First-principles data

## h-BN-like ZnS with 4.17% Ca substitution on the cation sublattice, layers constrained to be planar, no applied stress, one SQS realization with cell contents Zn₄₆Ca₂S₄₈
r2SCAN+rVV10 results
remark: not checked against measurements
E − Ewz: 317.8 meV per formula unit

## (Li, Ga) co-doped layered hexagonal ZnO with 16.7% Li and 16.7% Ga on the cation sites, layers held flat, no applied stress, one SQS realization with cell contents Zn₃₂Li₈Ga₈O₄₈
DFT (PBEsol) results
remark: not checked against measurements
E − Ewz: 82.1 meV per formula unit

## NaCl-type ZnO with 16.7% Na and 16.7% Y substitution on the cation sublattice, no applied stress, one SQS realization with cell contents Zn₃₂Na₈Y₈O₄₈
DFT (r2SCAN) results
remark: the same calculation in r2SCAN+rVV10 missed its lab check
E − Ewz: 6.4 meV per formula unit

## rock-salt ZnO with 4.17% Ce substitution and 4.17% compensating cation vacancies (both per cation site), no applied stress, one SQS realization with cell contents Zn₄₄Ce₂O₄₈
DFT (r2SCAN) results
remark: the same calculation in r2SCAN+rVV10 missed its lab check
E − Ewz: 168.8 meV per formula unit

## h-BN-like GaN with 25% Cr substitution on the cation sublattice, layers constrained to be planar, no applied stress, one SQS realization with cell contents Ga₃₆Cr₁₂N₄₈
r2SCAN+rVV10 results
remark: not checked against measurements; a structure has almost no gap, so the k-mesh may be too coarse; an electronic state is unsure
E − Ewz: 270.7 meV per formula unit

## (Be, Zr) co-doped layered hexagonal AlN with 4.17% Be and 4.17% Zr on the cation sites, layers held flat, no applied stress, one SQS realization with cell contents Al₄₄Be₂Zr₂N₄₈
DFT (r2SCAN) results
remark: not checked against measurements
E − Ewz: 211.1 meV per formula unit

## Mg/Hf co-doped zinc-blende AlN (25% Mg and 25% Hf, as fractions of cation sites), no applied stress, one SQS realization with cell contents Al₂₄Mg₁₂Hf₁₂N₄₈
HSE06 on r2SCAN+rVV10 geometries results
remark: not checked against measurements
E − Ewz: -23.8 meV per formula unit